First-principles data

Calculations on InSbTe2 (R3m, No. 160) with HLE17 yield a calculated Eg (direct) of 0.317 eV.